Computed values

| formula | symmetry | case | method | remark | result |
|---|---|---|---|---|---|
| monoclinic HfO2 | P2_1/c, #14 | (Y(Hf) + Li(i)) complex, minimum-energy configuration at every charge state | DD-r2SCAN | not checked against measurements | algebraically smallest eigenvalue of P_ij, the elastic dipole tensor, in the 0 charge state (positive if the crystal expands) 7.3 eV; intermediate eigenvalue of the elastic dipole tensor in charge state 0 (positive for lattice expansion) 10.5 eV; highest principal component of the elastic dipole tensor, P_max (charge state 0, positive for expansion of the host) 19.4 eV |
| α-Al2O3 | R-3c | Zn on Al's site next to a vacancy of Al, in its lowest form at each charge | HSE06 hybrid DFT | the supercell may bias an open shell's anisotropy; not checked against measurements | minimum eigenvalue of the elastic dipole tensor P(q = -2), electron chemical potential at the VBM (positive for a defect that expands the host) 6.4 eV; intermediate principal component of the defect elastic dipole in charge state -2, Fermi energy at the valence-band maximum, positive for a defect that expands the host 20.3 eV; elastic dipole tensor, max. principal value (q = -2, E_F at VBM, > 0 for expansion) 23.5 eV |
| zinc-blende GaAs | F-43m, #216 | (C(As) + Sn(Ga)) complex, minimum-energy configuration at every charge state | HSE06 hybrid DFT | - | algebraically smallest eigenvalue of P_ij, the elastic dipole tensor, in the 0 charge state (positive if the crystal expands) -8.2 eV; intermediate eigenvalue of the elastic dipole tensor in charge state 0 (positive for lattice expansion) -8.2 eV; highest principal component of the elastic dipole tensor, P_max (charge state 0, positive for expansion of the host) -7.3 eV |
| wurtzite GaN | P6_3mc, #186 | (Mg(Ga) + Zn(Ga)) complex, minimum-energy configuration at every charge state | HSE06 hybrid DFT | not checked against measurements | minimum eigenvalue of the elastic dipole tensor P(q = -1), electron chemical potential at the VBM (positive for a defect that expands the host) 1.7 eV; intermediate principal component of the defect elastic dipole in charge state -1, Fermi energy at the valence-band maximum, positive for a defect that expands the host 8.0 eV; elastic dipole tensor, max. principal value (q = -1, E_F at VBM, > 0 for expansion) 9.6 eV |